1. CaZnHf2N4 (Cmcm), Sc replacing Ca (ScCa), 1 out of 4: HSE06 calculated widest gap near the Fermi level 1.151 eV, calculated gap between filled and empty levels 0.000 eV